decomposition of chemisorbed or physisorbed CH<sub>2</sub>OH to surface-bound HCHO and H on Al/Ru-terminated RuAl(110); harmonic transition-state theory on rev-vdW-DF2 (remark: this method missed its lab check on barriers); log10 k<sub>f</sub>(200 °C) in s⁻¹: 7.4; log10 k<sub>f</sub>(300 °C) in s⁻¹: 8.5; log10 k<sub>f</sub>(400 °C) in s⁻¹: 9.3; log₁₀(k_−1/s⁻¹), reverse step, per site with θ = 1 for each reacting adsorbate, T = 300 °C: -0.5
amorphous indium gallium zinc oxide with an atomic ratio of In:Ga:Zn = 2:1:1, mean spectrum of 8 random O atoms, melt-quench model no. 7, without defects, 1 eV smearing, energy calibration from the experimental ZnO peak position; r2SCAN with half a core hole (remark: not checked against measurements; a learned potential made the glass); maximum cross section σ<sub>max</sub> of the sole O K-edge absorption peak: 0.98 Mb
Ge(001)-2×1 surface without adsorbates, band of the symmetric P-H stretch of PH2 bonded to Ge (one mode per cell) at the reacting site after the step PH3(g) → PH2* + H* (at the two atoms of one dimer (bare Ge and bare Ge)), 2.6 nm² supercell; rev-vdW-DF2 (remark: not checked against measurements; the product may have lower forms); IR band intensity per simulation cell (electric field along the surface normal): 0.2 km/mol
molybdenum mononitride (#62), Ge impurity, rich limits from the elemental reference phases or the onset of spontaneous vacancy formation, neglecting secondary compound phases; RPBE on r2SCAN geometries (remark: not checked against measurements; the perfect host can distort, which makes this less sure; this route is in doubt); equilibrium activation energy for diffusion by the interstitial mechanism, relative to its most stable site (Mo-rich limit): 6.28 eV; equilibrium activation energy for diffusion by the interstitial mechanism, relative to its most stable site (N-rich limit): 6.72 eV
a-InGaZnO<sub>4</sub> at a low density of 4.75 g/cm³, In atom (neighbours O at 2.08, 2.09, 2.10, 2.20 and 2.27 Å; nearest metal Zn at 3.04 Å; 4.8 Å from the defect) at an O vacancy holding one H (charge 0; as H on metal; the missing O was bonded to 2 In and 1 Ga; nearest metals Ga at 1.8 Å, In at 2.3 Å, Zn at 2.9 Å, In at 3.0 Å and Ga at 3.1 Å); HSE06 on r2SCAN geometries (remark: not checked against measurements; a learned potential made the glass; this method's Ga and In couplings were 30 to 70% too small in two measured radicals; the isotropic part lacks core polarization; this form is never the stable one in HSE06); a<sub>iso</sub>(¹¹⁵In): 181 MHz; smallest-magnitude principal value of the ¹¹⁵In hyperfine tensor: 177 MHz; principal hyperfine parameter A<sub>ii</sub> of ¹¹⁵In (second largest in magnitude): 177 MHz; ¹¹⁵In hyperfine coupling tensor principal component (largest in magnitude): 189 MHz
HfO<sub>2</sub>/SiO<sub>2</sub>/Si(001), O atom (bonded to 2 Si at 1.61 Å with an angle of 134°; 2.6 Å from the defect's centre; 1.3 Å into the amorphous SiO2 from the Si/SiO2 interface at the channel's upper face) at interstitial O (charge 0; 0.8 Å into the Si from the Si/SiO2 interface at the channel's upper face) in a stack; HSE (remark: one small model of the interface); q_O (IAO, ground state): -0.92 e
SiHI2 adsorbed on Si-terminated MnP-type RhSi(011) (axes b < a < c) precovered with 4.4 CH2CHCH2 per nm², 1.58 nm² surface supercell; r2SCAN+rVV10//rev-vdW-DF2 (remark: the same calculation in rev-vdW-DF2 missed its lab check on clean surfaces; the layer rearranges into a higher form than its reference, and a lower one may exist; an adsorbed state may be short-lived); ΔE<sub>ads</sub> relative to the clean surface (positive = weaker adsorption): 1.10 eV
alpha-Al2O3 (R-3c), Mn on Al's site, net spin 3 μB at charge +1 and 4 μB at charge 0; r²SCAN; ΔQ (+1/0): 1.39 amu^½ Å; largest atomic displacement between the +1 and 0 charge states: 0.14 Å
the second intermediate in the aqueous cleavage of the Ga-As bond of Ga(OH)2(H2O)-AsH2 (a cluster model of GaAs) by HF, no further explicit waters, etchant at 1 mol/L, a path on which the metal first binds the new group; at this point: with the bond whole and a new group other than water on the metal; B3LYP-D4/C-PCM; d(Ga–As) for the bond to the leaving group: 2.481 Å; new Ga–F bond length: 1.836 Å; angle θ between the newly formed bond and the bond to the leaving group (LG): 104 deg
ZB gallium monoarsenide, As<sub>Ga</sub>–Mg<sub>Ga</sub> center, ground-state configuration in each charge state; HSE; (1+/0) charge transition level above the VBM: 0.71 eV; pressure derivative of the (+1/0) level position above the valence-band maximum: 16 meV/GPa; d[E<sub>C</sub> − ε(+1/0)]/dP: 101 meV/GPa
Al<sub>2</sub>Ti (#65), O<sub>i</sub>–Va<sub>Al</sub> center, V_Al(4j), a shorter than b; LAK + defect scattering theory (remark: not checked against measurements); isotropic average of the dilute-limit defect resistivity per at.%: 39.2 μΩ cm per at.%
elementary step CHC* + O* → C2* + OH* on Ir(100); non-spin-polarized r2SCAN+rVV10//rev-vdW-DF2 in VASP (remark: the same calculation in rev-vdW-DF2 missed its lab check; these minima needn't be the lowest); forward barrier height from the neighboring reactant-side minimum to the saddle point: 1.255 eV; barrier of the reverse reaction from the nearest minimum on the product side of the transition state: 0.627 eV
solid Cr(C12H18)(CO)3 (C12H18 has SMILES Cc1c(C)c(C)c(C)c(C)c1C), 8-formula-unit primitive cell of the Pbca molecular solid; rev-vdW-DF2 (remark: this method missed its lab check on differences between like compounds; melting and decomposition are ignored; this method overstates metal-organics' vapor pressures, on average over tenfold; this functional's sublimation energies depend on the pseudopotentials); base-10 logarithm of the vapor pressure in Pa at 25 °C: -4.8; base-10 logarithm of the vapor pressure in Pa at 125 °C: 0.5; base-10 logarithm of the vapor pressure in Pa at 175 °C: 2.3; base-10 logarithm of the vapor pressure in Pa at 225 °C: 3.6; T<sub>subl</sub> at p<sub>sat</sub> = 1 Torr: 444 K
GaAl<sub>7</sub>N<sub>8</sub> (#8), Gd<sub>Ga</sub> center, atomically ordered alloy, each species in equilibrium with its pure elemental phase; r2SCAN with HSE06 band edges (remark: not converged with the cell's size; the guest's 4f shell is frozen; not checked against measurements); formation energy for E<sub>F</sub> in the middle of the band gap: 0.11 eV; ground-state defect charge for E<sub>F</sub> − E<sub>V</sub> = E<sub>g</sub>/2: 0.00 e
amorphous indium gallium zinc oxide with an atomic ratio of In:Ga:Zn = 1:1:2, O atom (of those within 4 Å) whose 1s level changes most at an O vacancy holding one H (charge +1); HSE06 on r2SCAN geometries (remark: such values missed their lab check; a learned potential made the glass; some sites include a lasting rearrangement of the glass); mean absolute ¹⁷O NQCC (C_Q) of 24 oxygen sites: 3.75 MHz; smallest absolute ¹⁷O NQCC (C_Q) of 24 oxygen sites: 1.79 MHz; maximum magnitude of the ¹⁷O quadrupolar coupling constant C_Q over 24 sites: 6.17 MHz; site-to-site variation in the absolute ¹⁷O quadrupole coupling constant C_Q (1σ, 24 sites): 1.39 MHz; unsigned ¹⁷O QCC (C_Q), avg. of the 3 O(1 Ga, 2 Zn) sites: 4.70 MHz; unsigned ¹⁷O QCC (C_Q), avg. of the 3 O(1 Ga, 3 Zn) sites: 3.16 MHz
gaseous AlMe2(SH), name: dimethyl(sulfanyl)aluminium; binary-encounter-Bethe (BEB) theory on G0W0 levels//ωB97X-D3(BJ) (remark: not checked against measurements); electron-impact ionisation rate coefficient for Maxwellian electrons at kT = 2 eV: 4.1e-16 m³/s; electron-impact ionisation rate coefficient for Maxwellian electrons at kT = 3 eV: 3.4e-15 m³/s; electron-impact ionisation rate coefficient for Maxwellian electrons at kT = 5 eV: 2.2e-14 m³/s; electron-impact ionisation rate coefficient for Maxwellian electrons at kT = 10 eV: 1.1e-13 m³/s